Simulation summary

At the r2SCAN+U level, LiTiO2 [Fddd] shows a band gap pressure coefficient of -49.5 meV/GPa, a calculated dE_g/d ln V of 6.04 eV, a calculated rate of change of the minimum vertical gap with the natural logarithm of volume of 6.04 eV, a logarithmic volume derivative of the magnetic moment of 0.81 and a bulk modulus (K) of 122 GPa.
At the r2SCAN+rVV10 level, La1 Rb4 Te8 U3 [R-3m, #166] shows a NN U–Te separation of 3.19 Å, a NN La–Te separation of 3.23 Å and a NN Rb–Te separation of 3.61 Å.